{"compound": "slab model of the orthorhombic Pca21 Hf₀.₅Zr₀.₅O₂ (001) surface (free-standing, 6 cation layers)", "system": "polar axis c, Hf and Zr in alternate planes, at -1.5% biaxial strain, with 1 × (OH⁻ added on the positive face and H⁺ added on the negative face) per 26 Å² cell", "method": "r2SCAN+rVV10", "remark": "not checked against measurements", "bulk-normalized polar displacement at the slab center (component along the bulk polarization) [%]": 106, "magnitude of the in-plane cation off-centering relative to the anions at the slab center [Å]": 0.009, "u_cation − u_anion at the slab center, projected on the normal pointing to the positive face [Å]": 0.316}
{"compound": "a free-standing (010) film of 2 cation layers cut from polar orthorhombic (Pca21) HfO2", "system": "polar axis c, bare", "method": "r2SCAN+rVV10", "remark": "not checked against measurements", "bulk-normalized polar displacement at the slab center (component along the bulk polarization) [%]": 132, "magnitude of the in-plane cation off-centering relative to the anions at the slab center [Å]": 0.380, "mid-film cation–anion polar displacement (out-of-plane magnitude) [Å]": 0.000}
{"compound": "slab model of the orthorhombic Pca21 ZrO₂ (101) surface (free-standing, 4 cation layers)", "system": "P ∥ c, F⁻(ads) on the P+ face and substitutional F_O on the P− face, 1 of each per 37 Å² cell", "method": "r2SCAN+rVV10", "remark": "not checked against measurements", "bulk-normalized polar displacement at the slab center (component along the bulk polarization) [%]": 96, "magnitude of the in-plane cation off-centering relative to the anions at the slab center [Å]": 0.171, "u_cation − u_anion at the slab center, projected on the normal pointing to the positive face [Å]": 0.223}